Computed values

DFT (r2SCAN) run on La3SbN2 (P21/m) finished: mass per unit volume = 5.98 g/cc, decomposition energy ΔE_d (compound minus competing phases) = 49 meV/atom, cohesive energy of the solid = 5.50 eV/atom
DFT (r2SCAN) run on TlCoF5 (C2/c) finished: enthalpy of formation = -2.1 eV/atom
DFT (r2SCAN) run on O3-NaCrO2 (R-3m) finished: enthalpy of formation = -2.3 eV/atom; vs experiment: formation enthalpy = -2.265 eV/atom (298 K)
r2SCAN with the coupling to phonons run on IrCuAl2 (Cmme) finished: r2SCAN Sommerfeld coefficient = 1.01 mJ/(mol K²)
r2SCANh run on Li7SbO6 (R3) (remark: without LO-TO splitting) finished: highest Γ-point phonon frequency = 715 1/cm
phonons alone in r2SCAN, at 300 K run on Ru5Rh3 (Pmm2) finished: electron MFP at 300 K (r²SCAN, incl. SOC correction if any) = 5.9 nm, phonon-limited electrical resistivity at 300 K = 11.76 μΩ cm
DFT (r2SCAN) run on AgHfF6 (C2/m) finished: enthalpy of formation = -3.0 eV/atom
r2SCAN+rVV10 run on Ag2CdSiTeS3 (Cm) finished: modulus of rigidity = 16 GPa, elastic modulus (E) = 43 GPa
r2SCAN+U run on GaMoO3 (C2/c) finished: mean free path at which the normalized cumulative κ_ph reaches 0.5 at 300 K in r²SCAN+U BTE calculations = 106.4 nm, r2SCAN+U BTE 4ph share of heat-carrying phonon scattering at T = 300 K = 9.6 %
r2SCAN, with independent particles run on LaMg5Ir2 (Immm) finished: extinction coefficient κ of the film at a wavelength of 193 nm = 1.60, film refractive index at 193 nm = 1.01, thickness for OD 3 at 193 nm = 71 nm
vdW-DF3-opt2 run on CsAuCd2 (R3m) finished: net magnetization = 0.0 μ_B/atom
DFT (r2SCAN) run on FeSi-type MnSi, species: O2 finished: negative of the reaction energy for O2 uptake = 8.92 eV per molecule, gravimetric O2 uptake in the first step = 15.4 %
DFT (r2SCAN) run on PtAg3 (Pm-3m) finished: mass per unit volume = 12.94 g/cc, decomposition energy ΔE_d (compound minus competing phases) = 27 meV/atom, cohesive energy of the solid = 3.58 eV/atom, DOS at the Fermi level = 0.30 per eV per atom
r2SCANh run on luzonite-type InGa3P4 finished: cell volume per atom = 21 Å³ per atom
r2SCAN+D4 run on triclinic RhBi2 finished: mass per unit volume = 11.28 g/cc, decomposition energy ΔE_d (compound minus competing phases) = 21 meV/atom, DOS at the Fermi level = 0.17 per eV per atom; vs experiment: RhBi2 (β): density = 11.4 g/cm³ (X-ray)
DFT (r2SCAN) run on GdCdSn(10-12) (P63/mmc) finished: γ_surf = 1.0 J/m2